Calculated properties

Crystal, Symmetry, System, Functional, Remark, Result
α-Al2O3, R-3c, "Ga on Al's site, neutral", PBEsol (partly with r2SCAN force constants) + T-matrix, not checked against measurements, "lowest resonant phonon-scattering frequency (sharp or broad, from the scattering phase shifts) 5.7 THz"
iridium, "Fm-3m, No. 225", "brittle cleavage on a (111) plane containing an interstitial hydrogen layer, 5.21 H atoms/nm² (1 per 3 primitive surface cells), charge-neutral supercell, cleaved between atomic layers 2.22 Å apart", PBEsol on rescaled r2SCAN geometries, -, "change in the relaxed work of separation per H atom (its segregation energy from the crystal to the new surface, negative if it embrittles) -1.43 eV; relative change in the relaxed work of separation (from the pure crystal's) -22.5 %"
o-hafnium oxide, "Pca21, No. 29", "point defect Sr_{Hf}, M_tot = 1 μ_B at q = -1, M_tot = 0 μ_B at q = -2", DD-r2SCAN, one charge is never the lowest (negative U); from an extrapolated curve; such values missed their lab check, "relaxation energy (charge -1, from the geometry of charge -2) 1.34 eV; Huang Rhys factor (charge -1, from the geometry of charge -2) 39"
"amorphous multicomponent oxide with In, Ga and Zn cations in a mole ratio of 1:2:1", -, O atom (of those within 4 Å) whose 1s level changes most at an O vacancy holding two H (charge 0), r2SCAN, such values missed their lab check; a learned potential made the glass; some sites include a lasting rearrangement of the glass, size of the quadrupole coupling C_Q of ¹⁷O (mean over 8 sites) 4.04 MHz; size of the quadrupole coupling C_Q of ¹⁷O (lowest of 8 sites) 1.95 MHz; size of the quadrupole coupling C_Q of ¹⁷O (highest of 8 sites) 5.90 MHz; scatter (1σ) of the size of the quadrupole coupling C_Q of ¹⁷O (over 8 sites) 1.50 MHz
monoclinic ZrO2, P21/c, "N on O's site next to Si on Zr's site, charge +2, spin 1/2, on the O site with 3 Zr at a mean 2.09 Å, about C1 symmetry, nucleus: O with 1 N at 1.36 Å and 2 Zr at 2.08 to 2.20 Å, 1.36 Å from the atom with the most spin", HSE06, -, principal ¹⁷O hyperfine value (smallest in size) 11.0 MHz; principal ¹⁷O hyperfine value (middle in size) 14.8 MHz; principal ¹⁷O hyperfine value (largest in size) -82.5 MHz; core-polarization part of the isotropic ¹⁷O hyperfine coupling 24.8 MHz
"orthorhombic antipolar ZrO2 (space group No. 61, Pbca) containing aluminum on 3.12% and vanadium on 3.12% of its cation sites", -, "relaxed lattice parameters and positions (zero stress), one Zr30AlVO64 SQS, no configurational averaging", r2SCAN+rVV10, -, effective coordination number of Al 5.6; mean bond length of Al 1.975 Å; effective coordination number of Zr 6.8; mean bond length of Zr 2.146 Å; effective coordination number of V 5.0; mean bond length of V 1.906 Å
the reaction Rh(Me-amd)(CO)2* → Rh(Me-amd)(CO)* + CO* on Rh(111) precovered with 23.5 B per nm², -, "1.57 nm² cell, Me-amd: N,N'-dimethylacetamidinate", harmonic transition-state theory on optB88-vdW//rev-vdW-DF2, "the same calculation in rev-vdW-DF2 missed its lab check on clean surfaces' barriers; the layer has a lower arrangement that the search missed; the surface itself rearranges; the search may have missed a lower arrangement of the layer; may be too fast, as any rise to the separated fragments isn't counted", log10 of the reaction probability per collision from the gas (300 °C) 0.0
"SiCl4(ads) → SiCl3(ads) + Cl(ads) on Si-terminated RhSi(011), MnP structure with axes b < a < c, at an Rh precoverage of 20.2 nm⁻²", -, lateral cell area: 1.58 nm², harmonic transition-state theory on optB88-vdW//rev-vdW-DF2, "the same calculation in rev-vdW-DF2 missed its lab check on clean surfaces' barriers; the saddle is mainly another motion than the bond's breaking; may be too fast, as any rise to the separated fragments isn't counted", log10 of the forward rate constant in s⁻¹ (200 °C) 10.7; log10 of the forward rate constant in s⁻¹ (300 °C) 11.0; log10 of the forward rate constant in s⁻¹ (400 °C) 11.3; log10 of the reaction probability per collision from the gas (300 °C) 0.0
rhodium aluminide, "Pm-3m, No. 221", "vacancy-assisted Si migration, from substitutional Si on the Rh sublattice plus an Rh vacancy, the most stable pair having Si on an Al site", RPBE on r2SCAN geometries, the same calculation in r2SCAN missed its lab check; an upper bound, activation energy of diffusion at a fixed vacancy concentration 2.52 eV
Ti diffusion along the Σ5 (210)[001] symmetric tilt grain boundary in bcc W, -, -, RPBE, the same calculation in r2SCAN missed its lab check, activation energy including any defect formation (along [001]) 2.96 eV; activation energy including any defect formation (along [1-20]) 3.74 eV
gallium nitride, -, "point defect Pb_{Ga}, charge 0, spin 1/2, about C3v symmetry, nucleus: Pb with 4 N at 2.23 to 2.25 Å, part of the defect, 2.25 Å from the atom with the most spin", HSE06, the isotropic part lacks core polarization, isotropic ²⁰⁷Pb hyperfine coupling a 25158 MHz; axial ²⁰⁷Pb hyperfine coupling b (A∥ = a + 2b) -3.29 MHz
O2(ads) on Si-terminated t-WSi2(112) (O precoverage = 12.9 nm⁻²), -, lateral cell area: 1.24 nm², RPBE//rev-vdW-DF2, "the same calculation in rev-vdW-DF2 missed its lab check on clean surfaces; the surface itself rearranges; the layer rearranges into a higher form than its reference, and a lower one may exist; it may split as it lands; may include a further rebuilding of the surface", adsorption energy (negative if bound) -1.93 eV
substitutional Zn on the Zr site in amorphous Ni50Zr50, -, "sample mean, one value per site", PBEsol on r2SCAN geometries, the same calculation in r2SCAN missed its lab check; a learned potential made the glass; only 1 site gave a value; sites were chosen for an easy hop of the host's atom, activation energy of the vacancy hop relative to Zr's own (barrier difference less binding) 0.24 eV
elementary step SiH3N(CH3)2* → SiH2N(CH3)2* + H* over Ni/Si-terminated NiSi(111) with 7.8 Ni adatoms per nm², -, lateral cell area: 1.16 nm², rev-vdW-DF2, -, Si-H distance in the transition state (breaking bond) 1.89 Å; magnitude of the transition state's imaginary frequency (rigid slab) 360 cm-1; net Bader charge on the adsorbate in the transition state 0.04 e; zero-point correction to the forward barrier -0.04 eV
isolated slab with 6 metal-atom layers built from bulk P21/c Hf0.5Zr0.5O2 in the (001) orientation, -, "Hf and Zr alternating by plane, 2×1 in-plane cell, bare surfaces, substitutional Ca on Hf (1) and O vacancies (1) per 53 Å² cell, dopants in the middle of the film", LDA on r2SCAN+rVV10 geometries, not checked against measurements, solution energy (taking up rock-salt CaO and giving off monoclinic HfO2) 1.018 eV per Ca
aqueous [Sb(C3H2O4)(OH)4]⁻, -, "octahedral, singlet, ligand bound by 2 carboxyl O; ligand, in any protonation state: malonate", B3LYP-D4/C-PCM with no outer waters, -, O-H bond length of the most positive H 0.972 Å; zero-point energy 282.9 kJ/mol; coordination number of Sb 6
"bare tetragonal W2N(001), of the β-Mo2N type", -, "ordered monolayer of the carboxylic acid C5H10O2 (R-COOH → RCOO* + ½ H2, R = butyl)", optB88-vdW on rev-vdW-DF2 geometries, "not checked against measurements; the uncoated surface has a lower, rebuilt form; a small difference, which magnifies errors", "reaction energy per added molecule (on going from 3.64 to 5.46 per nm², negative if favourable) -3.3 eV"
"amorphous multicomponent oxide with In, Ga and Zn cations in a mole ratio of 1:4:1", -, "O atom (bonded to 1 In and 2 Ga at 1.85 to 2.09 Å), pristine, quenched model 3", HSE06 on r2SCAN geometries, such values missed their lab check; a learned potential made the glass, quadrupole coupling C_Q of ¹⁷O 5.83 MHz
"Ge(100)-(2×1), with one Cl on each dimer atom", -, "C atom (in C8H24HfN4; bonded to 3 H and N; C-N 1.45 Å; one of 6 alike) of reacted Hf(NMe2)4 (turned into C8H24ClHfN4 (with Cl from the slab, on Ge)), coverage 0.78 per nm²", PBEsol ΔSCF on r2SCAN+rVV10 geometries, not checked against measurements; other products may be lower, "core-level C 1s binding-energy shift (relative to C bonded to 3 H and N in gaseous Hf(NMe2)4, a mean over 8 such atoms) -0.18 eV"
InGaZnO4 with an amorphous structure, -, "O atom (neighbours Ga at 1.85 Å (which has 4 O), Zn at 1.91 Å (4 O), In at 2.16 Å (5 O); 1.68 Å from the defect) at an O vacancy (charge +2; the missing O was bonded to 1 In, 1 Ga and 2 Zn; nearest metals Zn at 1.9 Å, Ga at 2.0 Å, Zn at 2.4 Å, In at 2.5 Å and Ga at 3.2 Å)", HSE06 ΔSCF on r2SCAN geometries, "not checked against measurements; a learned potential made the glass; without the cell's charged background, about 0.2 eV higher per unit of positive charge", core-level O 1s binding-energy shift (relative to its element's mean in the defect-free film) 0.21 eV
Ge–Si bond oxidation by aqueous H2O2/HF in the Ge(SiH3)3-SiH3 cluster model of SiGe, -, "3 additional explicit water molecules, 1 M preassociated etchant, stepwise oxidation", PBE0-D3(BJ)/SMD//B3LYP-D4, this method missed its lab check, "Gibbs energy of the reactant complex relative to the separated reactants (25 °C) 26.5 kJ/mol; Gibbs energy of the intermediate relative to the separated reactants (with the bond whole, 25 °C) 101.3 kJ/mol; Gibbs energy of the second transition state relative to the separated reactants (Ge-O forms, Ge-Si breaks, O-O breaks and 2 H transfers, 25 °C) 105.9 kJ/mol; Gibbs energy of the product complex relative to the separated reactants (25 °C) -371.2 kJ/mol"
the reaction CH3C(C)NCCH2* → CH3CC* + CH2CN* on Al/Cu-terminated η2-CuAl(001) (axes b < c < a), -, -, r2SCAN+rVV10//rev-vdW-DF2, not checked against measurements, reaction energy (each species adsorbed separately) 0.11 eV
MgZnSe2, "P-4m2, No. 115", "point defect Co_{Mg}, alloy with ordered site occupancies", r2SCAN+rVV10 with HSE06 band edges, such peaks were too low in GaN; this method missed its lab check on levels, emission peak if radiative (electron capture at charge +1) 2.43 eV
AlCl3 adsorbed on the (110) face of CoAl terminated by both aluminum and cobalt and already bearing 17.6 cobalt adatoms per square nanometer, -, lateral cell area: 0.91 nm², rev-vdW-DF2, an adsorbed state may be short-lived; it may split as it lands, net Bader charge on the adsorbate -0.08 e; work function change on adsorption 0.30 eV; highest harmonic wavenumber of the adsorbate 535 cm-1